First-principles data

Q: What does r²SCAN give for Cs2GeW3O12 in C2, No. 5?
A: The energy of formation is -2.31 eV per atom.

Task: estimate the r²SCAN result for Ni3Ge in Fm-3m, No. 225.
Answer: electrons per atom (filled shells, Ni 3d) 8.9, band centre from the Fermi level (filled shells, Ni 3d) -1.95 eV, electrons per atom (filled shells, Ge 4s) 1.4, band centre from the Fermi level (filled shells, Ge 4s) -10.23 eV, electrons per atom (filled shells, Ge 4p) 3.2 and band centre from the Fermi level (filled shells, Ge 4p) -4.93 eV

Q: What does r²SCAN give for K2ZrTe3O12 in R-3m, No. 166?
A: The field gradient Vzz (K) is -0.23 ×10²¹ V/m², the field gradient's asymmetry (K) is 0.00, the quadrupole coupling size (K) is 0.328 MHz, the highest NQR line (K) is 0.164 MHz, the field gradient Vzz (Zr) is -4.10 ×10²¹ V/m² and the field gradient's asymmetry (Zr) is 0.00.

Task: estimate the r²SCAN result for Zn7In6 in R-3m, No. 166.
Answer: energy of formation 0.05 eV per atom

Q: What does r²SCAN give for ScTiCu4Al2 in I41/amd, No. 141?
A: The interband ε2 (0.5 eV) is 31, the interband ε2 (0.75 eV) is 26, the interband ε2 (1 eV) is 21, the interband ε2 (1.25 eV) is 26, the interband ε2 (1.5 eV) is 23 and the interband ε2 (2 eV) is 13.

Q: What does HSE give for MgZn2MnO4 in I-42m, No. 121?
A: The computed least direct gap is 2.28 eV.

Task: estimate the r²SCAN result for Ba2Sr9Ca in P4/mmm, No. 123.
Answer: net moment 0.17 μB per atom

Task: estimate the r2SCAN+rVV10 result for KNaAg2I4 in I222.
Answer: electron mass (along a) 0.46 m_e, electron mass (along b) 0.52 m_e and electron mass (along c) 1.0 m_e

Q: What does r²SCAN give for Fe7Ge4 in P-6m2, No. 187?
A: The energy of formation is 0.04 eV per atom.

Task: estimate the r²SCAN result for Sr6AlIr2O12 in C2/m.
Answer: spin polarisation of current -100 %

Q: What does r2SCAN+rVV10 give for C5H6ClN3O in Pnma?
A: The hole mass (along a) is 2.5 m_e and the hole mass (along c) is 19 m_e.

Task: estimate the HSE result for tilasite (CaMg(AsO4)F).
Answer: computed band gap 6.32 eV